Simulation summary

The initial uptake of bis(cyclopentadienyl)ruthenium with no inhibitor on bare Ru(0001) versus AlN(0001), with NH2 on three in four of the top Al atoms and NH3 on the rest (precursor at 10 Pa) was studied in transition-state theory on optB88-vdW//r2SCAN+rVV10 (no better than guessing on published processes) (remark: r2SCAN+rVV10 missed its lab check on sticking probabilities; first steps on ideal surfaces, not a film's selectivity; this approach missed its lab check on selectivity; uptake on Ru(0001) may be too high), where its log10 of the uptake rate on Ru(0001) over that on AlN (150 °C) equals 36.4, its log10 of the uptake rate on Ru(0001) over that on AlN (250 °C) equals 30.1 and its log10 of the uptake rate on Ru(0001) over that on AlN (350 °C) equals 25.8.